First-principles data

DFT (r2SCAN) gives H7 Mg3 Tc1 (space group P6₃/mmc, No. 194) a stiffness matrix element C11 of 121 GPa, a stiffness matrix element C12 of 25.2 GPa, a stiffness matrix element C13 of 33.3 GPa, a stiffness matrix element C33 of 187 GPa and a stiffness matrix element C44 of 43.6 GPa.

r2SCAN+rVV10 predicts that F2 O1 Pt1 (space group Pca2₁, No. 29) has an intralayer electron effective mass of 1.8 mₑ, a density of states effective mass for electrons of 2.2 mₑ, an effective density of states for electrons at T = 300 K of 8e+19 per cm³, an energy offset of the second conduction band from the first of 0.06 eV, a hole effective mass of 10 mₑ and an in-plane effective mass of holes of 8.2 mₑ.

hybrid DFT (HSE06) predicts that Cr1 Gd1 O6 Te1 (space group P3̄1c, No. 163) has a calculated band gap of 4.51 eV.

hybrid DFT (HSE06) predicts that Ba1 Cl6 La1 Na1 (space group P3̄1c, No. 163) has a calculated band gap of 6.64 eV.